DFT results

Calculations on the reaction Ir(CH2CHCH2)(CO)3* → Ir(CH2CHCH2)(CO)2* + CO* on Ir(111) precovered with 3.1 CH2CHCH2 per nm² (1.61 nm² cell) with rev-vdW-DF2 (remark: this method missed its lab check on clean surfaces' barriers) yield an Ea,app (from the gas-phase reactant) of -2.93 eV.